* rhodium diarsenide (RhAs₂) (P2₁/c, no. 14): r2SCAN avg. NN distance at the Rh site (6 neighbors) 2.468 angstrom